- Sc2NiPt in P4/mmm: r²SCAN shear modulus 47.8 GPa, Young's modulus 128 GPa, Poisson ratio 0.34, density 8.51 g/cm³, hydrostatic bulk modulus 134 GPa, universal anisotropy index 0.19
- Pd2PtGe4 in C2/m: r²SCAN shear modulus 52.4 GPa, Young's modulus 138 GPa, Poisson ratio 0.32, density 9.67 g/cm³, hydrostatic bulk modulus 120 GPa, universal anisotropy index 1.3
- SrCa8Bi6 in R-3: r2SCAN+rVV10 shear modulus 15.5 GPa, Young's modulus 39.8 GPa, Poisson ratio 0.29, density 5.12 g/cm³, hydrostatic bulk modulus 29.1 GPa, universal anisotropy index 1.6
- MgTiPt2 in P4/mmm: r²SCAN shear modulus 84.6 GPa, Young's modulus 216 GPa, Poisson ratio 0.28, density 12.4 g/cm³, hydrostatic bulk modulus 162 GPa, universal anisotropy index 0.30
- BaB2Se6 in Cmce: r²SCAN shear modulus 11.8 GPa, Young's modulus 30.6 GPa, Poisson ratio 0.30, density 4.55 g/cm³, hydrostatic bulk modulus 22.1 GPa, universal anisotropy index 4.7
- FeCo2Al4 in I4/mmm: r²SCAN shear modulus 102 GPa, Young's modulus 244 GPa, Poisson ratio 0.19, density 5.12 g/cm³, hydrostatic bulk modulus 133 GPa, universal anisotropy index 0.13
- Tl5Te2Br in I4/mcm: r2SCAN+rVV10 shear modulus 13.0 GPa, Young's modulus 33.4 GPa, Poisson ratio 0.28, density 8.59 g/cm³, hydrostatic bulk modulus 25.4 GPa, universal anisotropy index 0.05
- ThCr2Si2-type TlCo2Se2: r²SCAN shear modulus 22.5 GPa, Young's modulus 58.0 GPa, Poisson ratio 0.29, density 7.61 g/cm³, hydrostatic bulk modulus 44.4 GPa, universal anisotropy index 0.40
- SrScCu10 in Pmmm: r²SCAN shear modulus 42.5 GPa, Young's modulus 113 GPa, Poisson ratio 0.33, density 7.26 g/cm³, hydrostatic bulk modulus 108 GPa, universal anisotropy index 0.13
- Sc6MnIn2 in P-62m: r²SCAN shear modulus 37.4 GPa, Young's modulus 94.5 GPa, Poisson ratio 0.26, density 4.46 g/cm³, hydrostatic bulk modulus 65.9 GPa, universal anisotropy index 0.36
- Sr4CrTaO8 in Cmmm: r2SCAN+U shear modulus 81.0 GPa, Young's modulus 203 GPa, Poisson ratio 0.25, density 6.07 g/cm³, hydrostatic bulk modulus 137 GPa, universal anisotropy index 0.15
- Ba2Cu4BiSb3 in P-4m2: r²SCAN shear modulus 28.5 GPa, Young's modulus 74.0 GPa, Poisson ratio 0.30, density 7.60 g/cm³, hydrostatic bulk modulus 61.7 GPa, universal anisotropy index 0.24
- TlBr2 in Pnna: r2SCAN+rVV10 shear modulus 5.6 GPa, Young's modulus 15.1 GPa, Poisson ratio 0.34, density 5.73 g/cm³, hydrostatic bulk modulus 15.8 GPa, universal anisotropy index 0.43
- MgGaSn in I4mm: r²SCAN shear modulus 7.7 GPa, Young's modulus 22.1 GPa, Poisson ratio 0.43, density 5.42 g/cm³, hydrostatic bulk modulus 51.3 GPa, universal anisotropy index 3.7
- HfPdAs in P-62m: r²SCAN shear modulus 51.7 GPa, Young's modulus 140 GPa, Poisson ratio 0.35, density 11.7 g/cm³, hydrostatic bulk modulus 158 GPa, universal anisotropy index 0.25
- Mg3ScS4 in Cmmm: r²SCAN shear modulus 51.0 GPa, Young's modulus 125 GPa, Poisson ratio 0.23, density 2.87 g/cm³, hydrostatic bulk modulus 76.4 GPa, universal anisotropy index 0.13
- layered perovskite strontium pyroniobate in Cmc2_1: r²SCAN shear modulus 61.5 GPa, Young's modulus 156 GPa, Poisson ratio 0.26, density 5.14 g/cm³, hydrostatic bulk modulus 99.0 GPa, universal anisotropy index 1.0; vs measured: density = 5.1 g/cm³ (X-ray density)
- PdCuAu2 in P4/mmm: r²SCAN shear modulus 39.9 GPa, Young's modulus 111 GPa, Poisson ratio 0.39, density 15.2 g/cm³, hydrostatic bulk modulus 164 GPa, universal anisotropy index 0.83
- ErCuSi in P6_3/mmc: r²SCAN shear modulus 64.8 GPa, Young's modulus 161 GPa, Poisson ratio 0.24, density 7.99 g/cm³, hydrostatic bulk modulus 100 GPa, universal anisotropy index 0.67
- HfSnSb in P4/nmm: r²SCAN shear modulus 54.6 GPa, Young's modulus 138 GPa, Poisson ratio 0.26, density 9.84 g/cm³, hydrostatic bulk modulus 96.5 GPa, universal anisotropy index 0.71
- In2AsP in P-4m2: r2SCAN+rVV10 shear modulus 31.1 GPa, Young's modulus 80.5 GPa, Poisson ratio 0.29, density 5.20 g/cm³, hydrostatic bulk modulus 65.2 GPa, universal anisotropy index 0.68
- La6C2O2N in C2/m: r²SCAN shear modulus 47.7 GPa, Young's modulus 120 GPa, Poisson ratio 0.26, density 6.59 g/cm³, hydrostatic bulk modulus 84.8 GPa, universal anisotropy index 0.04
- La4Te3 in I-43d: r2SCAN+rVV10 shear modulus 34.2 GPa, Young's modulus 86.8 GPa, Poisson ratio 0.27, density 7.06 g/cm³, hydrostatic bulk modulus 63.2 GPa, universal anisotropy index 0.82
- Ti2Co6C in Fm-3m: r²SCAN shear modulus 123 GPa, Young's modulus 316 GPa, Poisson ratio 0.28, density 8.07 g/cm³, hydrostatic bulk modulus 244 GPa, universal anisotropy index 0.16
- Y8NSe4S3 in R-3m: r²SCAN shear modulus 55.9 GPa, Young's modulus 139 GPa, Poisson ratio 0.25, density 5.43 g/cm³, hydrostatic bulk modulus 92.0 GPa, universal anisotropy index 0.82
- C6H3N2SBr in P-1: r2SCAN+rVV10 shear modulus 5.9 GPa, Young's modulus 15.3 GPa, Poisson ratio 0.29, density 2.18 g/cm³, hydrostatic bulk modulus 11.7 GPa, universal anisotropy index 3.4
- Hf2ZrPd3 in P4/mmm: r²SCAN shear modulus 33.1 GPa, Young's modulus 92.0 GPa, Poisson ratio 0.39, density 11.5 g/cm³, hydrostatic bulk modulus 141 GPa, universal anisotropy index 0.45
- Na2B29 in Imm2: r²SCAN shear modulus 135 GPa, Young's modulus 321 GPa, Poisson ratio 0.19, density 2.40 g/cm³, hydrostatic bulk modulus 170 GPa, universal anisotropy index 0.56
- Na3Sn2ClF6 in R-3c: r²SCAN shear modulus 11.6 GPa, Young's modulus 29.7 GPa, Poisson ratio 0.29, density 3.73 g/cm³, hydrostatic bulk modulus 22.7 GPa, universal anisotropy index 0.17
- Ba5P9 in Fdd2: r2SCAN+rVV10 shear modulus 20.5 GPa, Young's modulus 53.1 GPa, Poisson ratio 0.30, density 4.20 g/cm³, hydrostatic bulk modulus 43.2 GPa, universal anisotropy index 0.14
- Y2Ni4GaGe3 in P-4m2: r²SCAN shear modulus 55.0 GPa, Young's modulus 145 GPa, Poisson ratio 0.32, density 7.38 g/cm³, hydrostatic bulk modulus 133 GPa, universal anisotropy index 0.39
- Nb3V8W in P3m1: r²SCAN shear modulus 66.1 GPa, Young's modulus 179 GPa, Poisson ratio 0.36, density 8.13 g/cm³, hydrostatic bulk modulus 208 GPa, universal anisotropy index 0.09